DFT results

| compound | symmetry | case | functional | remark | result |
|---|---|---|---|---|---|
| Ti4SiC2S | P-6m2 | (11-20) surface, 4.6 Å film | r2SCAN | - | N(E) within ~0.2 eV of EF 0.418 states/eV per atom |
| Cu2Ge2Ni3 | No. 166 | - | r2SCAN | - | N(E) within ~0.2 eV of EF 0.427 states/eV per atom |
| Nb2Ru3Ti (110) surface | No. 123 | 10.7 Å thick film | HSE06 | - | N(E) within ~0.2 eV of EF 0.550 states/eV per atom |
| Rh3W (10-10) surface | No. 194 | 4.7 Å thick film | r2SCAN | - | N(E) within ~0.2 eV of EF 1.398 states/eV per atom |
| Pt2NiCu3 | - | (001) film, about 11 Å thick (on the ordered crystal's own axes), with Fe for the outermost Cu | r2SCAN | doubtful | N(E) within ~0.2 eV of EF 0.819 states/eV per atom; spin polarization around the Fermi energy -48.05 % |
| Hf4Rh5Sc (110) surface | No. 123 | 4.6 Å thick film | r2SCAN | - | N(E) within ~0.2 eV of EF 0.657 states/eV per atom |
| CrGa3Ti4 (100) surface | No. 139 | 10.7 Å thick film | AM05 | - | N(E) within ~0.2 eV of EF 0.838 states/eV per atom |
| Br2Cs2I4Nb (110) surface | No. 12 | 20.4 Å thick film | r2SCAN | - | N(E) within ~0.2 eV of EF 1.099 states/eV per atom |
| PdPt8 (110) surface | No. 139 | 11.7 Å thick film | HSE06 | - | N(E) within ~0.2 eV of EF 1.239 states/eV per atom |
| HfFeRhAl | F-43m | - | LDA | - | N(E) within ~0.2 eV of EF 0.117 states/eV per atom |
| CoTa5 | No. 12 | - | PBEsol+SOC | - | N(E) within ~0.2 eV of EF 0.730 states/eV per atom |
| AgSeY2 | No. 63 | - | r2SCAN | - | N(E) within ~0.2 eV of EF 0.521 states/eV per atom |